Calculated properties

[LDA] ZrWMo2N4 (P2/m), at 1.5 GPa: density of states N(E) averaged over approximately EF ± 0.2 eV = 0.452 states/eV per atom